## NbPd6Cu in Amm2, +3% biaxial strain in the (010) plane, other dimensions held
hybrid DFT (HSE06) results
density of states within about 0.4 eV of the Fermi level: 0.460 states/eV per atom
energy relative to the unstrained cell: 30.15 meV/atom
mean in-plane stress, positive in tension: 10.01 GPa

## MoIrSi in Pnma, on the lattice of MoCoSi
hybrid DFT (HSE06) results
density of states within about 0.4 eV of the Fermi level: 0.418 states/eV per atom

## Co8BC3 in C2/m, no spin
hybrid DFT (HSE06) results
density of states within about 0.4 eV of the Fermi level: 0.539 states/eV per atom

## Fe2RhOsLa4Si8 in Cm, +1.5% biaxial strain in the (001) plane, other dimensions held
optPBE-vdW results
density of states within about 0.4 eV of the Fermi level: 0.557 states/eV per atom
energy relative to the unstrained cell: 6.974 meV/atom
mean in-plane stress, positive in tension: 3.888 GPa

## Sc2Fe2CSn2 in C2/m, no spin
DFT (r2SCAN) results
density of states within about 0.4 eV of the Fermi level: 0.732 states/eV per atom
energy relative to the ferromagnetic start: 524.9 meV per Fe atom

## In6PBi2Sb3 in Cm
LAK results
density of states within about 0.4 eV of the Fermi level: 0.063 states/eV per atom

## YZnPb in P63/mmc, -2.25% biaxial strain in the (11-20) plane
rMS-RPBEl results
density of states within about 0.4 eV of the Fermi level: 0.189 states/eV per atom

## PbCoGdSi2 in C2
HISS results
density of states within about 0.4 eV of the Fermi level: 0.264 states/eV per atom
spin polarisation near the Fermi level: 0.99 %
largest spin moment on one atom: 7.115 μB